* GaSb, O atom occupying a Sb lattice site, total magnetic moment 0 μB for q = +1 and 1 μB for q = 0: DD-r²SCAN (remark: one charge is never the lowest (negative U); such barriers missed their lab check, and real ones can be far lower) height of the crossing point above the initial-state minimum in the configuration coordinate diagram, electron capture at q = +1 0.09 eV, Marcus electron-capture barrier, q = +1 0.00 eV, hole capture barrier from Marcus theory (initial charge state 0) 0.02 eV